Simulation summary

Crystal; System; Functional; Remark; O 1s binding energy (referenced to the vacuum level of the adsorbate-free surface, calibrated to one measured line) [eV]; O 1s chemical shift referenced to the substrate's own O 1s line [eV]
α-cristobalite SiO2(101) with 4.9 single silanols per nm²; "O atom (in ClH2HfO2; bonded to H and Hf; one of 2 alike) of the adsorbed product of the step O-HfCl2(OH)* + H2O → O-HfCl(OH)2* + HCl (earlier: HfCl4 binds at O-H and loses Cl as HCl, then H2O replaces the grafted group's Cl with OH, releasing HCl), coverage 0.61 per nm²"; PBEsol ΔSCF on r2SCAN+rVV10 geometries; "its lab check passed, but had no case like this; the product may have lower forms"; 537.97; 0.03